DFT results

* ZrO2 (zirconium(IV) oxide) [Pa-3]: r²SCAN shear modulus G 99 GPa, elastic modulus (E) 261 GPa [measured: ZrO2 (monoclinic, P21/c): shear modulus = 96 GPa (polycrystal, 298 K); ZrO2 (phase not stated): Young's modulus = 205 GPa (298 K)]
* AuIrO4 [R-3m]: r²SCAN+rVV10 (remark: the magnetic order is undecided) magnetic moment 0.1 μ_B/atom
* Mn2NiAl3 [P-3m1]: r²SCAN crystal density 5.27 g/cm3, signed distance to the hull of all other phases (positive above) 58 meV/atom, cohesion energy 4.03 eV per atom, density of states at the Fermi level 0.38 per eV per atom
* V3Mn3C [Fd-3m]: PBEsol maximum on-site magnetic moment 0.88 μB, magnetization 0.31 T, absolute DOS spin polarization at EF 14 %, energetic preference for ferromagnetism over the lowest-lying alternative ordering 20 meV per magnetic atom
* BaZn2AsP [Pnma]: r²SCAN magnetic moment 0.0 μ_B/atom
* LaRh2 [P6/mmm]: r²SCAN E_f -0.5 eV per atom
* Be4SiP4 [P-42m]: SCAN E_f -0.4 eV per atom
* AlRuO3 [P21/c]: r²SCAN computed electronic band gap 0.0 eV
* CrSn3P4 [P-1]: r²SCAN+rVV10 (remark: the magnetic order is undecided) maximum on-site magnetic moment 2.38 μB, magnetization 0.00 T, absolute DOS spin polarization at EF 0.00 %, energetic preference for ferromagnetism over the lowest-lying alternative ordering -46 meV per magnetic atom
* SrRhAl [P3m1]: r²SCAN (remark: the magnetic order is undecided) magnetic moment 0.0 μ_B/atom
* ScIn2N3 [Pnma]: r²SCAN crystal density 6.31 g/cm3, signed distance to the hull of all other phases (positive above) 262 meV/atom, cohesion energy 4.40 eV per atom
* ZrNbN2 [R-3m]: r²SCAN E_f -1.5 eV per atom
* ZrFeAl4 [Cmme]: r²SCAN maximum on-site magnetic moment 2.22 μB, magnetization 0.00 T, absolute DOS spin polarization at EF 0.00 %, energetic preference for ferromagnetism over the lowest-lying alternative ordering -23 meV per magnetic atom
* SnNbO3F [Pna21], (1 0 0) facet: r²SCAN ionization potential 6.3 eV
* K5Ag4TbAu4F32 [P4], (111) surface: r²SCAN specific surface energy 0.3 J m-2
* Fe2TcO5 [P-3c1], couplings: orders-hse06, transition: Néel, kelvin: 300: UppASD on a fit to orders in HSE06 frequency at the top of the magnon spectrum at 300 K 68.4 THz, linewidth of the highest spin-wave mode at T = 300 K 6.1 THz, antiferromagnetic ordering temperature T_N taken for the spin dynamics 908 K
* C3HBN [P-3m1]: r²SCAN+rVV10 atomic volume 7 Å³ per atom
* Ca4MgPdSi2 [I4/mcm]: PBEsol crystal density 3.15 g/cm3, signed distance to the hull of all other phases (positive above) 41 meV/atom, density of states at the Fermi level 0.19 per eV per atom
* Ra3SrSi2O8 [P-3m1]: HSE06 computed electronic band gap 5.6 eV
* Fe5Co3Al20 [Amm2]: r²SCAN computed electronic band gap 0.0 eV
* SnMoN2 [P-6m2]: r²SCAN+rVV10 E_f -0.3 eV per atom
* MgAl2Se4 [I-4]: r²SCAN+rVV10 atomic volume 25 Å³ per atom
* Sr3La3AgCo7O21 [R3]: r²SCAN E_f -2.0 eV per atom
* K3AlF6 (tripotassium hexafluoroaluminate) [Fm-3m]: HSE06 computed minimum direct band gap 8.71 eV
* InGaS3 [Pnnm]: r²SCAN+rVV10 magnetic moment 0.0 μ_B/atom
* MnSb2Se5 [P21/m]: HSE06+D3 computed electronic band gap 0.0 eV
* NiFeHfO5 [Pbam]: r²SCAN+U crystal density 7.80 g/cm3, signed distance to the hull of all other phases (positive above) 141 meV/atom
* Ni2ZrTe3 [P21/m], (1 0 -1) facet: r²SCAN+rVV10 specific surface energy 0.2 J m-2
* RbBF4 [Pnma]: r²SCAN crystal density 3.15 g/cm3, signed distance to the hull of all other phases (positive above) -299 meV/atom, cohesion energy 5.00 eV per atom
* Cr3Pt [Pm-3n]: r²SCAN K0 123 GPa
* ZrAsF [P1]: r²SCAN+rVV10 crystal density 5.88 g/cm3, signed distance to the hull of all other phases (positive above) 80 meV/atom, cohesion energy 5.63 eV per atom, density of states at the Fermi level 0.16 per eV per atom
* SrGeO2 [Pnma]: r²SCAN crystal density 4.49 g/cm3, signed distance to the hull of all other phases (positive above) 120 meV/atom, cohesion energy 5.12 eV per atom